Calculated properties

compound; case; functional; remark; result
defective WZ ZnO with an uncompensated vacancy fraction of 2.08% on the O sublattice; stress-free, Zn48O47 cell, single domain; r2SCAN meta-GGA; "not checked against measurements; may be wrong, to judge by measurements"; "33 component of the piezoelectric strain tensor d 11.0 pm/V; 31 component of the piezoelectric strain tensor d -5.5 pm/V; 15 component of the piezoelectric strain tensor d -12.0 pm/V; d33,f (clamped film, along c) 5.59 pm/V"
Li/In co-substituted wurtzite ZnO with cation-site fractions of 16.7% Li and 16.7% In; stress-free, one quasi-random Zn32Li8In8O48 cell, single domain; DFT (PBEsol); "the same calculation in r2SCAN+rVV10 missed its lab check; the gap is narrow, which makes responses unsure"; "33 component of the piezoelectric strain tensor d 35.3 pm/V; 31 component of the piezoelectric strain tensor d -14.9 pm/V; 15 component of the piezoelectric strain tensor d -16.0 pm/V; d33,f (clamped film, along c) 15.50 pm/V"
Be/Zr co-substituted wurtzite AlN with cation-site fractions of 16.7% Be and 16.7% Zr; stress-free, one quasi-random Al32Be8Zr8N48 cell, single domain; r2SCAN+rVV10; this method missed its lab check; "33 component of the piezoelectric strain tensor d 13.3 pm/V; 31 component of the piezoelectric strain tensor d -4.9 pm/V; 15 component of the piezoelectric strain tensor d -1.4 pm/V; d33,f (clamped film, along c) 8.64 pm/V"
Mg/Si co-substituted wurtzite AlN with cation-site fractions of 8.33% Mg and 8.33% Si; stress-free, one quasi-random Al40Mg4Si4N48 cell, single domain; r2SCAN meta-GGA; the same calculation in r2SCAN+rVV10 missed its lab check; "33 component of the piezoelectric strain tensor d 5.2 pm/V; 31 component of the piezoelectric strain tensor d -2.1 pm/V; 15 component of the piezoelectric strain tensor d -2.6 pm/V; d33,f (clamped film, along c) 3.97 pm/V"
wurtzite-structure GaN with 50% of its cation sites occupied by Gd; stress-free, one quasi-random Ga24Gd24N48 cell, single domain; DFT (PBEsol); "the same calculation in r2SCAN+rVV10 missed its lab check; uncertain, as one strain is very soft"; "33 component of the piezoelectric strain tensor d 34.3 pm/V; 31 component of the piezoelectric strain tensor d -15.2 pm/V; 15 component of the piezoelectric strain tensor d -3.5 pm/V"
polar orthorhombic (Pca21) ZrO2 with Zn on 9.38% of the cation sites and compensating vacancies on 4.69% of the O sites; stress-free, one quasi-random Zr29Zn3O61 cell, single domain, axis 1 the long one and 3 along the polarization as counted from fluorite; DFT-LDA; not checked against measurements; "33 component of the piezoelectric strain tensor d -2.3 pm/V; 31 component of the piezoelectric strain tensor d 1.6 pm/V; 32 component of the piezoelectric strain tensor d -3.5 pm/V; 15 component of the piezoelectric strain tensor d -0.9 pm/V; 24 component of the piezoelectric strain tensor d 12.2 pm/V; d33,f (clamped film, along c) -3.10 pm/V"
polar Pca2₁ phase of HfO2 with 18.8 cat.% Ce; stress-free, one quasi-random Hf26Ce6O64 cell, single domain, axis 1 the long one and 3 along the polarization as counted from fluorite; r2SCAN meta-GGA; not checked against measurements; "33 component of the piezoelectric strain tensor d -2.0 pm/V; 31 component of the piezoelectric strain tensor d -3.4 pm/V; 32 component of the piezoelectric strain tensor d -1.5 pm/V; 15 component of the piezoelectric strain tensor d -2.4 pm/V; 24 component of the piezoelectric strain tensor d 7.6 pm/V; d33,f (clamped film, along c) -3.50 pm/V"
polar orthorhombic (Pca21) ZrO2 with La on 3.12% of the cation sites and Ta on 3.12% of the cation sites; stress-free, one quasi-random Zr30LaTaO64 cell, single domain, axis 1 the long one and 3 along the polarization as counted from fluorite; HSE06 hybrid DFT; not checked against measurements; "33 component of the piezoelectric strain tensor d -1.9 pm/V; 31 component of the piezoelectric strain tensor d -5.9 pm/V; 32 component of the piezoelectric strain tensor d -2.1 pm/V; 15 component of the piezoelectric strain tensor d -4.5 pm/V; 24 component of the piezoelectric strain tensor d 7.7 pm/V; d33,f (clamped film, along c) -4.02 pm/V"
polar orthorhombic (Pca21) Hf0.5Zr0.5O2 with In on 6.25% of the cation sites and Ta on 6.25% of the cation sites; stress-free, one quasi-random Hf14Zr14In2Ta2O64 cell, single domain, axis 1 the long one and 3 along the polarization as counted from fluorite; HSE06 hybrid DFT; not checked against measurements; "33 component of the piezoelectric strain tensor d -1.8 pm/V; 31 component of the piezoelectric strain tensor d -5.9 pm/V; 32 component of the piezoelectric strain tensor d -1.5 pm/V; 15 component of the piezoelectric strain tensor d -4.5 pm/V; 24 component of the piezoelectric strain tensor d 6.2 pm/V; d33,f (clamped film, along c) -3.63 pm/V"
polar orthorhombic (Pca21) HfO2 with Al on 3.12% of the cation sites and Nb on 3.12% of the cation sites; stress-free, one quasi-random Hf30AlNbO64 cell, single domain, axis 1 the long one and 3 along the polarization as counted from fluorite; r2SCAN+rVV10; not checked against measurements; "33 component of the piezoelectric strain tensor d -2.0 pm/V; 31 component of the piezoelectric strain tensor d -4.0 pm/V; 32 component of the piezoelectric strain tensor d -1.9 pm/V; 15 component of the piezoelectric strain tensor d -3.5 pm/V; 24 component of the piezoelectric strain tensor d 6.9 pm/V; d33,f (clamped film, along c) -3.67 pm/V"
polar orthorhombic (Pca21) Hf0.5Zr0.5O2 with Ga on 12.5% of the cation sites and compensating vacancies on 3.12% of the O sites; stress-free, one quasi-random Hf14Zr14Ga4O62 cell, single domain, axis 1 the long one and 3 along the polarization as counted from fluorite; HSE06 hybrid DFT; "not checked against measurements; the polar phase is strongly distorted"; "33 component of the piezoelectric strain tensor d -1.9 pm/V; 31 component of the piezoelectric strain tensor d -4.4 pm/V; 32 component of the piezoelectric strain tensor d -2.1 pm/V; 15 component of the piezoelectric strain tensor d -3.6 pm/V; 24 component of the piezoelectric strain tensor d 6.6 pm/V; d33,f (clamped film, along c) -3.57 pm/V"
wurtzite Al0.75Sc0.25N with Ti on 12.5% of the cation sites and compensating vacancies on 4.17% of the cation sites; stress-free, one quasi-random Al28Sc12Ti6N48 cell, single domain; r2SCAN+rVV10; "this method missed its lab check; uncertain, as one strain is very soft; functionals disagree widely"; 33 component of the piezoelectric strain tensor d 48.8 pm/V
Pca2₁ HfO2 with Gd on 6.25% and Ta on 6.25% of the cation sites; stress-free, one quasi-random Hf28Gd2Ta2O64 cell, single domain, axis 1 the long one and 3 along the polarization as counted from fluorite; r2SCAN+rVV10; not checked against measurements; "33 component of the piezoelectric strain tensor d -2.4 pm/V; 31 component of the piezoelectric strain tensor d -2.8 pm/V; 32 component of the piezoelectric strain tensor d -1.8 pm/V; 15 component of the piezoelectric strain tensor d -2.4 pm/V; 24 component of the piezoelectric strain tensor d 7.2 pm/V; d33,f (clamped film, along c) -3.83 pm/V"
wurtzite-phase Al0.75Sc0.25N in which 4.17% of the anions are replaced by carbon and 4.17% by oxygen; stress-free, one quasi-random Al36Sc12C2N44O2 cell, single domain; r2SCAN+rVV10; this method missed its lab check; "33 component of the piezoelectric strain tensor d 17.1 pm/V; 31 component of the piezoelectric strain tensor d -6.1 pm/V; 15 component of the piezoelectric strain tensor d -2.3 pm/V; d33,f (clamped film, along c) 10.58 pm/V"
ZrO2 with vanadium on 12.5% of its cation sites and charge-compensating vacancies on 3.12% of its cation sites, in the polar orthorhombic Pca2_1 phase; stress-free, one quasi-random Zr27V4O64 cell, single domain, axis 1 the long one and 3 along the polarization as counted from fluorite; DFT-LDA; "not checked against measurements; uncertain, as one strain is very soft"; "33 component of the piezoelectric strain tensor d -3.0 pm/V; 31 component of the piezoelectric strain tensor d -2.4 pm/V; 32 component of the piezoelectric strain tensor d -4.4 pm/V; 15 component of the piezoelectric strain tensor d -4.3 pm/V; 24 component of the piezoelectric strain tensor d 14.4 pm/V"
Si-doped wurtzite Al0.75Sc0.25N with Si on 6.25% of cation sites and charge-compensating vacancies on 2.08% of cation sites; stress-free, one quasi-random Al32Sc12Si3N48 cell, single domain; HSE06 hybrid DFT; the same calculation in r2SCAN+rVV10 missed its lab check; "33 component of the piezoelectric strain tensor d 14.1 pm/V; 31 component of the piezoelectric strain tensor d -4.8 pm/V; 15 component of the piezoelectric strain tensor d -2.6 pm/V; d33,f (clamped film, along c) 9.31 pm/V"